NbSeSCl2 (P-1) by r²SCAN+rVV10 → computed minimum direct band gap 1.68 eV
Cs2PbV2O7 (R-3m) by HSE06 → computed minimum direct band gap 4.50 eV, computed band gap in the presence of spin-orbit coupling 4.30 eV, computed direct band gap with SOC 4.34 eV
La7RuBr12 (R-3) by HSE06 → computed minimum direct band gap 0.46 eV
Mg(VO)2(PO4)2·4H2O (I4/m) by HSE06 → computed minimum direct band gap 4.04 eV
Sr6P2NBr3 (C2/m) by r²SCAN+rVV10 → computed minimum direct band gap 1.93 eV
Ga3AlSe4 (P63mc) by HSE06 → computed minimum direct band gap 2.09 eV, computed band gap in the presence of spin-orbit coupling 1.81 eV
vanadium(III) oxyfluoride (P2_1) by HSE06 → computed minimum direct band gap 2.33 eV
RbCu2ZrCl8 (P-1) by r²SCAN+U+rVV10 → computed minimum direct band gap 0.50 eV